gaseous NbF3, name: niobium trifluoride by B2GP-PLYP-D3(BJ)//ωB97X-D3(BJ) (remark: not checked against measurements; a ground state's spin is unsure) -> vertical ionization energy 8.67 eV, adiabatic ionization energy 8.29 eV, vertical electron affinity 0.99 eV, adiabatic electron affinity 1.06 eV, anion vertical detachment energy 1.13 eV
gaseous AlCl2(StBu), name: (tert-butanethiolato)dichloroaluminium by B2GP-PLYP-D3(BJ)//ωB97X-D3(BJ) (remark: not checked against measurements) -> vertical ionization energy 9.42 eV, adiabatic ionization energy 8.91 eV, adiabatic electron affinity 1.00 eV, anion vertical detachment energy 2.17 eV
gaseous Mo(NH2)3, name: triamidomolybdenum by r²SCAN-D4//ωB97X-D3(BJ) (remark: not checked against measurements) -> vertical ionization energy 7.98 eV, adiabatic ionization energy 6.50 eV, vertical electron affinity 0.19 eV, adiabatic electron affinity 0.25 eV, anion vertical detachment energy 0.21 eV
gaseous TiO, name: titanium monoxide by CCSD(T)//ωB97X-D3(BJ) (remark: not checked against measurements) -> vertical ionization energy 6.83 eV, vertical electron affinity 1.26 eV, adiabatic electron affinity 1.32 eV, anion vertical detachment energy 1.31 eV
gaseous NHEt, name: ethylaminyl radical by ωB97M-V//ωB97X-D3(BJ) (remark: not checked against measurements; spin-contaminated) -> vertical ionization energy 10.14 eV
gaseous YCl3(NH3), name: amminetrichloroyttrium by r²SCAN-D4//ωB97X-D3(BJ) (remark: not checked against measurements) -> vertical ionization energy 10.08 eV, adiabatic ionization energy 9.81 eV, vertical electron affinity 0.42 eV, adiabatic electron affinity 0.65 eV, anion vertical detachment energy 1.29 eV
gaseous Mg(iPr)Cl, name: chloro(isopropyl)magnesium by ωB97M-V//ωB97X-D3(BJ) (remark: not checked against measurements) -> vertical ionization energy 8.78 eV, adiabatic ionization energy 8.04 eV, adiabatic electron affinity 0.50 eV, anion vertical detachment energy 1.06 eV
gaseous MoO2(acac), name: (acetylacetonato)dioxomolybdenum by PBE0-D3(BJ)//ωB97X-D3(BJ) (remark: not checked against measurements) -> vertical ionization energy 7.66 eV, adiabatic ionization energy 7.12 eV, vertical electron affinity 1.17 eV
gaseous Ag(O2CH), name: (formato)silver by r²SCAN-D4//ωB97X-D3(BJ) (remark: not checked against measurements) -> vertical ionization energy 9.37 eV, adiabatic ionization energy 9.14 eV, vertical electron affinity 1.31 eV, adiabatic electron affinity 1.47 eV, anion vertical detachment energy 1.72 eV
gaseous IrO2Cl2, name: dichlorodioxoiridium by CCSD(T)//ωB97X-D3(BJ) (remark: not checked against measurements; a large triples correction) -> vertical ionization energy 9.67 eV
gaseous SiHFI2, name: fluorodiiodosilane by B2GP-PLYP-D3(BJ)//ωB97X-D3(BJ) -> vertical ionization energy 9.68 eV, adiabatic ionization energy 9.45 eV
gaseous V(OH), name: hydroxovanadium by PBE0-D3(BJ)//ωB97X-D3(BJ) (remark: not checked against measurements) -> vertical ionization energy 7.02 eV, adiabatic ionization energy 6.88 eV, vertical electron affinity 0.54 eV, adiabatic electron affinity 0.57 eV, anion vertical detachment energy 0.61 eV
gaseous VOCl3, name: trichlorooxovanadium by r²SCAN-D4//ωB97X-D3(BJ) (remark: not checked against measurements) -> vertical ionization energy 11.45 eV, adiabatic ionization energy 11.40 eV, vertical electron affinity 2.50 eV, adiabatic electron affinity 3.10 eV, anion vertical detachment energy 3.46 eV
gaseous MoO2Me, name: methyldioxomolybdenum by r²SCAN-D4//ωB97X-D3(BJ) (remark: not checked against measurements) -> vertical ionization energy 8.74 eV, adiabatic ionization energy 8.52 eV, vertical electron affinity 1.36 eV
gaseous GeFBr, name: bromofluorogermylene by ωB97M-V//ωB97X-D3(BJ) -> vertical ionization energy 10.52 eV
gaseous Zn(NHMe), name: (methylamido)zinc by ωB97M-V//ωB97X-D3(BJ) (remark: not checked against measurements; spin-contaminated) -> vertical ionization energy 7.83 eV
gaseous TaOBr, name: bromooxotantalum by ωB97M-V//ωB97X-D3(BJ) (remark: not checked against measurements; a ground state's spin is unsure) -> vertical ionization energy 8.11 eV, adiabatic ionization energy 7.86 eV, vertical electron affinity 1.86 eV, adiabatic electron affinity 1.96 eV
gaseous SiMe3F, name: fluorotrimethylsilane by PBE0-D3(BJ)//ωB97X-D3(BJ) (remark: not checked against measurements) -> vertical ionization energy 10.60 eV, adiabatic ionization energy 9.68 eV
gaseous Al(CF3), name: (trifluoromethyl)aluminium by CCSD(T)//ωB97X-D3(BJ) -> vertical ionization energy 9.15 eV, adiabatic ionization energy 8.81 eV
gaseous AlOCl2, name: dichlorooxoaluminium by B2GP-PLYP-D3(BJ)//ωB97X-D3(BJ) (remark: not checked against measurements) -> vertical ionization energy 12.21 eV, adiabatic ionization energy (the cation is rearranged) 10.30 eV, vertical electron affinity 3.15 eV, adiabatic electron affinity 3.64 eV, anion vertical detachment energy 4.13 eV
gaseous Pt(PF3)3, name: tris(trifluorophosphine)platinum by B2GP-PLYP-D3(BJ)//ωB97X-D3(BJ) (remark: not checked against measurements) -> vertical ionization energy 9.81 eV, adiabatic ionization energy 8.48 eV, vertical electron affinity 1.32 eV, adiabatic electron affinity 1.72 eV, anion vertical detachment energy 2.10 eV
gaseous WOI, name: iodooxotungsten by B2GP-PLYP-D3(BJ)//ωB97X-D3(BJ) (remark: not checked against measurements) -> vertical ionization energy 8.48 eV, adiabatic ionization energy 8.02 eV
gaseous B(vinyl)2, name: divinylboron by CCSD(T)//ωB97X-D3(BJ) (remark: not checked against measurements) -> vertical ionization energy 6.31 eV, adiabatic ionization energy 6.23 eV, vertical electron affinity 0.19 eV, adiabatic electron affinity 0.51 eV, anion vertical detachment energy 0.75 eV
gaseous SbO2Cl, name: chlorodioxoantimony by r²SCAN-D4//ωB97X-D3(BJ) (remark: not checked against measurements) -> vertical ionization energy 11.17 eV, adiabatic ionization energy 10.83 eV, vertical electron affinity 2.02 eV, adiabatic electron affinity 3.51 eV, anion vertical detachment energy 4.11 eV
gaseous Si(vinyl)Cl3, name: trichloro(vinyl)silane by B2GP-PLYP-D3(BJ)//ωB97X-D3(BJ) (remark: not checked against measurements) -> vertical ionization energy 10.83 eV, adiabatic ionization energy 10.17 eV, adiabatic electron affinity 0.30 eV, anion vertical detachment energy 2.46 eV
gaseous AlH2(OEt), name: ethoxodihydridoaluminium by PBE0-D3(BJ)//ωB97X-D3(BJ) (remark: not checked against measurements) -> vertical ionization energy 10.10 eV, adiabatic ionization energy 9.37 eV, adiabatic electron affinity 0.26 eV, anion vertical detachment energy 1.00 eV
gaseous HfH(NMe2)2, name: bis(dimethylamido)hydridohafnium by PBE0-D3(BJ)//ωB97X-D3(BJ) (remark: not checked against measurements) -> vertical ionization energy 5.91 eV, adiabatic ionization energy 5.72 eV, adiabatic electron affinity -0.02 eV, anion vertical detachment energy 0.19 eV
gaseous AlH2(NHtBu), name: (tert-butylamido)dihydridoaluminium by CCSD(T)//ωB97X-D3(BJ) -> vertical ionization energy 8.98 eV
gaseous CH3CF=CH2, name: 2-fluoropropene by ωB97M-V//ωB97X-D3(BJ) -> vertical ionization energy 9.79 eV, adiabatic ionization energy 9.40 eV
gaseous SnCl4(PH3), name: tetrachloro(phosphine)tin by ωB97M-V//ωB97X-D3(BJ) (remark: not checked against measurements) -> vertical ionization energy 10.57 eV, vertical electron affinity 1.19 eV, adiabatic electron affinity 2.46 eV, anion vertical detachment energy 3.49 eV
gaseous Co(SiH3), name: (silyl)cobalt by PBE0-D3(BJ)//ωB97X-D3(BJ) (remark: not checked against measurements) -> vertical ionization energy 7.75 eV, adiabatic ionization energy 7.56 eV
gaseous imidazole by ωB97M-V//ωB97X-D3(BJ) -> vertical ionization energy 8.97 eV, adiabatic ionization energy 8.67 eV